1. Cr23C6-type Fe23B6 (100) surface in Fm-3m: r2SCAN work function Φ 4.37 eV
2. Y2Zr2N3 (001) surface in C2/m: r2SCAN work function Φ 3.60 eV
3. Ti5Sb3 in P63/mcm, (0001) surface: r2SCAN work function Φ 3.32 eV
4. α-ThSi2-type LaSi2 (112) surface: r2SCAN work function Φ 3.69 eV